## AlBN2 (Pmc2_1), +2% [100] uniaxial strain
HSE06@PBE results
calculated band-gap energy: 5.69 eV